Simulation summary

crystal & space group & system & theory & remark & ⁶⁹Ga quadrupolar coupling constant C$_{Q}$ [MHz] & local spin population from Voronoi analysis [electrons] \\
\hline
wurtzite GaN & P63mc & Mn on Ga's site next to interstitial N, charge +1, spin 2, about Cs symmetry, nucleus: Ga with 4 N at 1.94 to 1.96 Å, 3.17 Å from the atom with the most spin, mean of 2 alike & DD-PBE0 on HSE06 geometries & a state with opposed spins is lower; not HSE06's ground state & 6.93 & 0.009 \\